First-principles data

clean MgO(100), N atom (in a molecule with no bond to the surface; bonded to H and 2 Si) of intact adsorbed SiMe3(NHSiMe3), coverage 0.71 per nm² by r²SCAN ΔSCF on r²SCAN+rVV10 geometries (remark: not checked against measurements) -> shift in N 1s binding energy relative to N bonded to H and 2 Si in SiMe3(NHSiMe3) gas -0.41 eV, initial-state part of the N 1s shift (relative to N bonded to H and 2 Si in gaseous SiMe3(NHSiMe3)) 0.28 eV, final-state (screening) part of the N 1s shift (relative to N bonded to H and 2 Si in gaseous SiMe3(NHSiMe3)) -0.69 eV
bare Pt(111), Cl atom (in Cl3Ti; bonded to Ti) of the adsorbed product of the step TiCl4 → TiCl3* + Cl*, coverage 0.94 per nm² by PBEsol ΔSCF on r²SCAN+rVV10 geometries (remark: not checked against measurements; the program warned about the relaxation's electronic state; the product may have lower forms) -> Cl 2p3/2 BE shift (after adding the work function of the surface without adsorbates, reference: Cl attached to Ti in TiCl₄ vapor) -2.18 eV
fluorite CaF₂, O-on-F substitution complexed with an O-on-F substitution (O_{F}–O_{F}), in its lowest form at each charge by DD-r²SCAN (remark: not checked against measurements) -> V_rel (q = 0) 2.5 Å3, biaxial strain coefficient of the defect formation energy ((001) plane, tensile positive), lowest value over all orientations, charge state 0 -137 meV/%, maximum dE_f/dε over defect orientations for biaxial tensile strain in the (001) plane, charge state 0 37 meV/%, rate of change of the formation energy with uniaxial-stress tensile strain along [110], q = 0, lowest value over orientations -80 meV/%, highest slope of formation energy vs. tensile strain among defect orientations, uniaxial stress along [110], charge 0 10 meV/%
rhombohedral LaAlO₃, F-on-O substitution complexed with a Sr-on-La substitution (F_{O}–Sr_{La}), in its lowest form at each charge by HSE06 (remark: rough, as the host's stress is far from linear; depends on the cell's size; not checked against measurements) -> V_rel (q = 0) 0.8 Å3, dE_f/dε for biaxial strain in the (001) plane, tension positive, q = 0 181 meV/%, rate of change of the formation energy with uniaxial-stress tensile strain along [100], q = 0, lowest value over orientations 38 meV/%, highest slope of formation energy vs. tensile strain among defect orientations, uniaxial stress along [100], charge 0 43 meV/%